| Compound | Symmetry | Theory | ρ [g/cm³] | Mean distance to the closest neighbouring atom [Å] | Length of lattice vector a [Å] | Unit-cell parameter b [Å] | Unit-cell edge length c [Å] | Cell angle beta (conventional cell) [°] |
|---|---|---|---|---|---|---|---|---|
| RbI2 | C2/m | GGA-PBEsol | 3.940 | 3.241 | 6.899 | 6.894 | 12.47 | 105.4 |